Calculated properties

SiH3Cl adsorbed on Si-terminated TaSi2(10-12) precovered with 7.9 Br per nm², 1.53 nm² cell by rev-vdW-DF2 (remark: the surface itself rearranges; an adsorbed state may be short-lived; the layer has a lower arrangement that the search missed; may include a further rebuilding of the surface) => intramolecular Si–H bond length of the adsorbed species 1.49 Å, intramolecular Si–Cl bond length of the adsorbed species 2.08 Å
Si₃H₈ adsorbed on Si-terminated MnP-type RhSi(011) (axes b < a < c) precovered with 12.6 Si per nm², 1.58 nm² cell by rev-vdW-DF2 (remark: the search may have missed a lower arrangement of the layer) => intramolecular Si–H bond length of the adsorbed species 1.50 Å, r(Si–Si) within the adsorbate 2.35 Å